Computed values

Sr2ZrTiO6 (I4/m, No. 87) (-0.75% (001) biaxial strain) was studied in rigid-ion Morse (force field), where its E_strain equals 1.220 meV atom⁻¹ and its average in-plane normal stress (+ tensile, − compressive) equals -2.005 GPa.
Within PET-OMat-S (machine-learned potential), C54 TiSi2 (Fddd, No. 70) (ε_[001] = +1%, uniaxial) is found to have an E_strain of 1.431 meV atom⁻¹ and a stress along the uniaxial loading direction (positive for tension) of 3.241 GPa.
Within DFT-PBEsol, ScInAl4N6 (Cm, No. 8) (-0.75% (010) biaxial strain) is found to have an E_strain of 1.409 meV atom⁻¹ and an average in-plane normal stress (+ tensile, − compressive) of -2.200 GPa.
Within SevenNet-l3i5 (machine-learned potential), CaCH2O3Cl (C2/m, No. 12) (+2% (001) biaxial strain) is found to have an E_strain of 3.435 meV atom⁻¹ and an average in-plane normal stress (+ tensile, − compressive) of 2.182 GPa.
Within Tersoff (force field), wurtzite SiGe (ε_[1-100] = +1%, uniaxial) is found to have an E_strain of 0.967 meV atom⁻¹ and a stress along the uniaxial loading direction (positive for tension) of 1.451 GPa.
TaNb5N6 (C2/m, No. 12) (+1% (001) biaxial strain) was studied in PET-MAD-S 1.6 (machine-learned potential), where its E_strain equals 3.403 meV atom⁻¹ and its average in-plane normal stress (+ tensile, − compressive) equals 4.946 GPa.
Within MACE-MPA-0 (machine-learned potential), ZnP4 (P41212, No. 92) (ε_[100] = +2.4%, uniaxial) is found to have an E_strain of -0.154 meV atom⁻¹ and a stress along the uniaxial loading direction (positive for tension) of 1.280 GPa.
Within MEAM (force field), MnFeNi6 (P4/mmm) (+1.5% biaxial strain in the (100) plane, other dimensions held) is found to have an E_strain of 6.071 meV atom⁻¹ and an average in-plane normal stress (+ tensile, − compressive) of 5.543 GPa.
SnSi2GeO8 (C2) (+1.2% uniaxial strain along [010]) was studied in PET-OMat-S (machine-learned potential), where its E_strain equals 0.214 meV atom⁻¹ and its stress along the uniaxial loading direction (positive for tension) equals 0.373 GPa.
Mg4ZnCdO6 (Pm, No. 6) (-1% (001) biaxial strain) was studied in MACE-MPA-0 (machine-learned potential), where its E_strain equals 2.056 meV atom⁻¹ and its average in-plane normal stress (+ tensile, − compressive) equals -3.220 GPa.
Si6Ge3CSn2 (P1, No. 1) (+3% equibiaxial strain in (010), other strain components zero) was studied in PET-MAD-S 1.6 (machine-learned potential), where its E_strain equals 21.74 meV atom⁻¹ and its average in-plane normal stress (+ tensile, − compressive) equals 5.243 GPa.
Ta5NbN6 (Cm) (-2% uniaxial strain along [010]) was studied in PET-OMat-S (machine-learned potential), where its E_strain equals 8.439 meV atom⁻¹ and its stress along the uniaxial loading direction (positive for tension) equals -11.65 GPa.
Within PET-OMAD-S (machine-learned potential), wurtzite GaN (P63mc) (+1.2% uniaxial strain along [1-100]) is found to have an E_strain of 1.329 meV atom⁻¹ and a stress along the uniaxial loading direction (positive for tension) of 3.194 GPa.
CdZnS2 (Pm, No. 6) (+0.75% (001) biaxial strain) was studied in Stillinger-Weber (force field), where its E_strain equals 1.089 meV atom⁻¹ and its average in-plane normal stress (+ tensile, − compressive) equals 1.034 GPa.
V6GaSi (Pm-3) (-3% biaxial strain in the (001) plane) was studied in PET-MAD-S 1.6 (machine-learned potential), where its E_strain equals 17.52 meV atom⁻¹ and its average in-plane normal stress (+ tensile, − compressive) equals -8.180 GPa.
WMo6 (Fmmm, No. 69) (-2% (010) biaxial strain) was studied in PET-MAD-S 1.6 (machine-learned potential), where its E_strain equals 14.26 meV atom⁻¹ and its average in-plane normal stress (+ tensile, − compressive) equals -7.396 GPa.